At the r²SCAN level, the Er$_{3}$Cu$_{4}$Sn$_{4}$(011) surface in Immm shows an E$_{ad}$ (intact H$_{2}$, r2SCAN) of -0.27 eV.
According to r²SCAN, the (110) surface of epsilon-Ti2N in P42/mnm has an E$_{ad}$ (intact H$_{2}$, r2SCAN) of -0.59 eV.
According to r²SCAN, the (110) surface of Ta4SiSb2 in I4/mcm has an E$_{ad}$ (intact H$_{2}$, r2SCAN) of -0.26 eV.
According to r²SCAN, the (101) surface plane of TaSi$_{2}$ (tantalum disilicide) in I4/mmm has an E$_{ad}$ (intact H$_{2}$, r2SCAN) of -0.46 eV.
At the r²SCAN level, the Lu$_{3}$CSb(100) surface in Pm-3m shows an E$_{ad}$ (intact H$_{2}$, r2SCAN) of -0.24 eV.